We ran HSE06 on r²SCAN geometries on GaP (space group F-43m) doped with 7.7×10²⁰ cm⁻³ Mg occupying 3.12% of the Ga sublattice (periodic neutral impurities, r2SCAN lattice of the undoped host, spin-orbit coupling neglected) (remark: this method missed its lab check) and found that its optical effective mass (undoped host with as many holes in rigid bands) is 0.451 m_e and its unscreened plasma energy (undoped host with as many holes in rigid bands) is 1.54 eV.

When GaP (space group F-43m) doped with 7.7×10²⁰ cm⁻³ Sn occupying 3.12% of the Ga sublattice (periodic neutral impurities, r2SCAN lattice of the undoped host, spin-orbit coupling neglected) is calculated with TASK on r²SCAN geometries (remark: the same calculation in HSE06 missed its lab check; the sampled k-points may miss some valleys), the optical effective mass (undoped host with as many electrons in jellium) is 0.402 m_e and the unscreened plasma energy (undoped host with as many electrons in jellium) is 1.63 eV.